First-principles data

[r²SCAN+SOC] In2PAs (No. 123): mean density of states in a window of roughly ±0.4 eV centred on EF = 0.495 states/eV per atom
[WC] BaSrCaRuO6 (No. 216) (remark: not the ground state): ΔEf = -2.25 eV per atom
[optB86b-vdW] B8 baria(11-20), 15.0 Å thick layer (remark: doubtful: it includes the strain energy of another functional's geometry): surface energy γ = 0.82 J/m²
[PET-OMat-S (machine-learned potential)] CoAg3Cu2 (P3m1) (remark: without LO-TO splitting): highest Γ-point phonon frequency = 237 1/cm
[r²SCAN] Mg2Hg3Zn2Te7 (No. 1), substitutional indium impurity at the zinc site (In_{Zn}) (site 1 of 2), substitution level 1/4 (remark: doubtful): substitution energy E_sub = 0.83 eV
[r²SCAN] SrIrGe3(100) (No. 107), 6.7 Å thick layer: surface energy γ = 0.94 J/m²
[vdW-DF2] RuP3 (No. 2), substitutional tellurium impurity at the phosphorus site (Te_{P}) (site 4 of 6), substitution level 1/36 (remark: doubtful: it includes the strain energy of another functional's geometry): substitution energy E_sub = 2.92 eV
[GGA-PBEsol] indium monoantimonide(100) (No. 136), 11.9 Å thick layer: surface energy γ = 0.29 J/m²